B3 beryllium telluride (-2.4% uniaxial strain along [110]) was studied in WC, where its electron band mass equals 0.35 m₀.
Within DFT-PBEsol, FePd3Cu (Cmcm) is found to have a polycrystalline P-wave velocity of 5.173 km/s, a S-wave velocity of the polycrystalline material of 2.583 km/s and a Debye characteristic temperature from elastic data of 362.7 K.